{"compound": "Ag lattice-matched in-plane to an Pt(110) substrate", "method": "r²SCAN+rVV10", "remark": "this method missed its lab check on wetting; the program warned about an electronic state; the slab's magnetism may be an artefact", "incremental formation energy per atom of layer 3 vs. unstrained bulk metal [eV]": -0.05}
{"compound": "pseudomorphic Mo film on the bare cubic TaN(100) surface", "method": "r²SCAN+rVV10", "remark": "this method missed its lab check on wetting; includes a change of the substrate itself; a soft, vacancy-free slab, unlike the real crystal; the slab's layers can slide, which moves energies by 0.2 eV", "incremental formation energy per atom of layer 3 vs. unstrained bulk metal [eV]": 0.14}
{"compound": "pseudomorphic Pd on bare cubic TaN(100)", "method": "r²SCAN+rVV10", "remark": "this method missed its lab check on wetting; this method wrongly makes the bulk metal magnetic; includes a change of the substrate itself; a form with a torn or sheared substrate is lower; a soft, vacancy-free slab, unlike the real crystal; the slab's layers can slide, which moves energies by 0.2 eV", "incremental formation energy per atom of layer 3 vs. unstrained bulk metal [eV]": 0.16}
{"compound": "coherent epitaxial Pt layer on clean ZrN(100)", "method": "r²SCAN+rVV10", "remark": "this method missed its lab check on wetting", "incremental formation energy per atom of layer 3 vs. unstrained bulk metal [eV]": -0.01}
{"compound": "pseudomorphic Os film on the bare cubic TaN(100) surface", "method": "rev-vdW-DF2", "remark": "the same calculation in r2SCAN+rVV10 missed its lab check on wetting; a layer relaxed to another structure in this method; includes a change of the substrate itself; a form with a torn or sheared substrate is lower; a soft, vacancy-free slab, unlike the real crystal; the slab's layers can slide, which moves energies by 0.2 eV", "incremental formation energy per atom of layer 3 vs. unstrained bulk metal [eV]": 0.64}
{"compound": "W lattice-matched in-plane to an Mo(100) substrate", "method": "r²SCAN+rVV10", "remark": "this method missed its lab check on wetting; the slab's magnetism may be an artefact", "incremental formation energy per atom of layer 3 vs. unstrained bulk metal [eV]": -0.01}
{"compound": "Rh lattice-matched in-plane to an Au(110) substrate", "method": "DFT (PBEsol)", "remark": "the same calculation in r2SCAN+rVV10 missed its lab check on wetting; two layers have merged into one denser, buckled layer", "incremental formation energy per atom of layer 3 vs. unstrained bulk metal [eV]": 0.26}
{"compound": "Ir lattice-matched in-plane to an Al(110) substrate", "method": "r²SCAN+rVV10", "remark": "this method missed its lab check on wetting; the first layer mixes with or tears the substrate; a form with a torn or sheared substrate is lower", "incremental formation energy per atom of layer 3 vs. unstrained bulk metal [eV]": -0.17, "energy to add 2 monolayers together from the unstrained bulk metal, per cell with one atom in each [eV]": 0.40}
{"compound": "Rh lattice-matched in-plane to an Ni(111) substrate", "method": "rev-vdW-DF2", "remark": "the same calculation in r2SCAN+rVV10 missed its lab check on wetting", "incremental formation energy per atom of layer 3 vs. unstrained bulk metal [eV]": 0.52}
{"compound": "Cu lattice-matched in-plane to an Pt(110) substrate", "method": "r²SCAN+rVV10", "remark": "this method missed its lab check on wetting; the program warned about an electronic state; the slab's magnetism may be an artefact; two layers have merged into one denser, buckled layer", "incremental formation energy per atom of layer 3 vs. unstrained bulk metal [eV]": -0.11}